Calculations on the etch step (*O)2SiF(OH) + HF(g) + H2O(g) → (*O)2SiF2 + H2O(g) + H2O(g) (HF replacing OH, with H2O as the proton's relay) on amorphous SiO<sub>2</sub> surface with an OH density of 4.1 nm⁻² (site with one Si atom initially bonded to one F (1.59 Å) and three O (1.59, 1.61, 1.63 Å), 1.45 nm² surface cell) with r²SCAN+rVV10 (remark: one patch of a glass that a learned potential made; one site of one small amorphous model; the reference surface relaxed to a lower form; the surface is metastable, as it has a lower form) yield a zero-point correction to the co-adsorption energy of both molecules before reaction of 0.20 eV and a zero-point correction to the reaction energy (from the separated reactants to the separated products) of 0.01 eV. Calculations on the etch step (*Si)2(*SiF)SiF + H2O(g) + H2O(g) → (*Si)2(*SiF)Si(OH) + HF(g) + H2O(g) (H2O replacing F, with a second H2O as the proton's relay) on (2×1)-reconstructed Si(100) surface with each dimer atom capped by a single F (A<sub>cell</sub> = 1.18 nm²) with r²SCAN+rVV10 yield a zero-point correction to the co-adsorption energy of both molecules before reaction of 0.15 eV and a zero-point correction to the reaction energy (from the separated reactants to the separated products) of -0.02 eV. Calculations on the etch step *Zr + *OH + HF(g) + NH3(g) → *Zr-F + H2O(g) + NH3(g) (HF turning OH into H2O, with NH3 as the proton's relay) on hydroxylated monoclinic ZrO<sub>2</sub>(-111) surface bearing 4.5 bridging OH/nm² (1.33 nm² slab cell) with r²SCAN+rVV10 yield a zero-point correction to the co-adsorption energy of both molecules before reaction of 0.20 eV and a zero-point correction to the reaction energy (from the separated reactants to the separated products) of -0.01 eV. With r²SCAN+rVV10, we obtain for the etch step (*Ge)2(*SiH)Ge(OH) + H2O(g) + H2O(g) → (*Ge)2Ge(OH)2 + *SiH2 + H2O(g) (H2O breaking the Ge-Si dimer bond, with a second H2O as the proton's relay) on Si<sub>0.5</sub>Ge<sub>0.5</sub>(100)-(2×1) with one H per dimer atom (1.22 nm² slab cell) (remark: one random arrangement of the alloy) a zero-point correction to the co-adsorption energy of both molecules before reaction of 0.20 eV and a zero-point correction to the reaction energy (from the separated reactants to the separated products) of 0.00 eV.